r2SCAN+rVV10 predicts that monoclinic Y2SiO5(11-1) with a body-centered cubic Nb(111) overlayer, fit 2 (remark: this method failed a lab check: work of separation) has a work of separation of 1.83 J/m².
r2SCAN+rVV10 predicts that C2/m TiO(20-1) on I41/amd Sn(100) has a work of separation of 1.65 J/m², a shortest distance across of 2.84 Å and a contact potential of -1.20 eV.
r2SCAN+rVV10 gives trigonal La2O2Se(0001) with a TiSi2(010) [Fddd] overlayer, fit 3 (remark: this method failed a lab check: work of separation) a work of separation of 1.26 J/m².
r2SCAN+rVV10 gives R-3c Ga2O3(01-12) on Cmcm CsCuO(100) a work of separation of 0.937 J/m², a shortest distance across of 1.85 Å and an interface dipole of 1.64 eV.
r2SCAN+rVV10 gives cubic LaMg2(100) with a rhombohedral Ni3S2(10-11) overlayer a work of separation of 2.82 J/m², a shortest distance across of 2.40 Å and a contact potential of 1.78 eV.
r2SCAN+rVV10 predicts that orthorhombic Mo2C(010) with a cubic Nb3Pt(110) overlayer has a work of separation of 5.16 J/m², a shortest distance across of 2.10 Å and a contact potential of -0.319 eV.
r2SCAN+rVV10 predicts that hexagonal BeO(10-10) with an orthorhombic Cs2P3(111) overlayer has a work of separation of 0.446 J/m², a shortest distance across of 2.44 Å and an interface dipole of -0.894 eV.
r2SCAN+rVV10 predicts that chalcopyrite CaGeN2(001) with a hexagonal Zr(0001) overlayer (remark: this method failed a lab check: work of separation) has a work of separation of 3.60 J/m².
r2SCAN+rVV10 predicts that cubic Si(100) with a cubic SrN2O6(100) overlayer has a work of separation of 1.30 J/m², a shortest distance across of 1.59 Å and an interface dipole of -0.338 eV.
r2SCAN+rVV10 gives a film of Bi(0001) on AlF3(10−10) (remark: this method failed a lab check: a work of adhesion's change between two substrates) a work of separation of 0.150 J/m², a work of adhesion (at most twice the metal's surface energy) of 0.155 J/m² and a contact angle of 120 degrees.
r2SCAN+rVV10 predicts that tetragonal K2MgH4(001) with a hexagonal Ru(10-10) overlayer (remark: this method failed a lab check: work of separation) has a work of separation of 1.04 J/m².
r2SCAN+rVV10 predicts that tetragonal MgF2(100) with a tetragonal K2HgO2(101) overlayer, fit 2 has a work of separation of 0.399 J/m², a shortest distance across of 2.01 Å and an interface dipole of -3.12 eV.
r2SCAN+rVV10 predicts that P63/mmc YCuO2(11-22) on F-43m CdS(110), fit 2 has a work of separation of 0.934 J/m², a shortest distance across of 2.14 Å and an interface dipole of -0.679 eV.
r2SCAN+rVV10 predicts that orthorhombic BiVO4(001) with a hexagonal Mo2GaC(0001) overlayer (remark: this method failed a lab check: work of separation) has a work of separation of 2.45 J/m².
r2SCAN+rVV10 gives orthorhombic Ag3PSe4(010) with a rhombohedral RbErS2(0001) overlayer a work of separation of 0.336 J/m², a shortest distance across of 3.57 Å and an interface dipole of -2.68 eV.
r2SCAN+rVV10 predicts that orthorhombic CaZrO3(001) with a tetragonal InGaP2(100) [zincblende (110)] overlayer has a work of separation of 1.35 J/m², a shortest distance across of 1.90 Å and an interface dipole of 1.68 eV.
r2SCAN+rVV10 predicts that P-421c Pd4Se(001) on Im-3m Nb(100) has a work of separation of 5.38 J/m², a shortest distance across of 2.62 Å and a contact potential of 1.11 eV.
r2SCAN+rVV10 gives orthorhombic BiInO3(100) with a cubic KBr(110) overlayer a work of separation of 0.466 J/m², a shortest distance across of 2.60 Å and an interface dipole of -1.16 eV.
r2SCAN+rVV10 gives InSe(0001) [P-6m2] with a tetragonal Dy2O2Te(102) overlayer a work of separation of 0.362 J/m², a shortest distance across of 3.24 Å and an interface dipole of -0.366 eV.
r2SCAN+rVV10 gives Pm-3m HoHg(110) on I4/mcm Hf2Ge(112), fit 2 a work of separation of 2.76 J/m², a shortest distance across of 2.74 Å and a contact potential of 0.102 eV.
r2SCAN+rVV10 predicts that P4/nmm SnO(001) on Cm AlGa3N4(010) [wurtzite (11-20)] has a work of separation of 0.850 J/m², a shortest distance across of 2.73 Å and an interface dipole of -1.08 eV.
r2SCAN+rVV10 predicts that P6/mmm YCu5(0001) on P63mc CdS(0001)A, fit 2 (remark: this method failed a lab check: work of separation) has a work of separation of 1.84 J/m².
r2SCAN+rVV10 gives cubic ThO2(110) with a cubic ZnSe(110) overlayer a work of separation of 1.17 J/m², a shortest distance across of 1.98 Å and an interface dipole of 2.77 eV.
r2SCAN+rVV10 gives tetragonal KGa3(112) with an orthorhombic MoO3(100) overlayer a work of separation of 1.36 J/m², a shortest distance across of 1.83 Å and an interface dipole of 3.01 eV.